[PET-OMAD-S (machine-learned potential)] In2AlGaS6 (space group P1): enthalpy of formation = -0.70 eV per atom
[GGA-PBE] chromium tantalum oxide CrTaO4 (space group I41md) (remark: doubtful: it includes the strain energy of another functional's geometry): enthalpy of formation = -2.59 eV per atom
[PET-OMAD-S (machine-learned potential)] Pd2Pt4Ge3 (space group Amm2): enthalpy of formation = -0.44 eV per atom
[GGA-PBE] ScInGa2B4N8 (space group C2) (remark: doubtful: it includes the strain energy of another functional's geometry): enthalpy of formation = -0.57 eV per atom
[GGA-PBEsol] In2Sb6Se6TeS5, two-dimensional crystal: enthalpy of formation = -0.28 eV per atom
[PET-OMAD-S (machine-learned potential)] Zn5S4Se (space group Cm): enthalpy of formation = -0.79 eV per atom
[r²SCAN] Bi4P4Te3S3 (space group P2/m) (remark: doubtful: it includes the strain energy of another functional's geometry): enthalpy of formation = 0.17 eV per atom
[rev-vdW-DF2] YRe2GeC (space group Cmcm): enthalpy of formation = -0.25 eV per atom
[PET-MAD-S 1.6 (machine-learned potential)] niobium titanium nitride NbTiN2 (space group P3m1): enthalpy of formation = -1.29 eV per atom
[LDA] Ag-Cu-Ni-Sn compound AgCuNiSn (space group F-43m) (remark: doubtful: it includes the strain energy of another functional's geometry): enthalpy of formation = 0.03 eV per atom
[PET-OMat-S (machine-learned potential)] copper aluminum selenide CuAlSe2 (space group Amm2), two-dimensional crystal, 1L (remark: doubtful: it includes the strain energy of another functional's geometry): enthalpy of formation = -0.36 eV per atom
[rev-vdW-DF2] PdTeSe (space group P3m1): enthalpy of formation = -0.27 eV per atom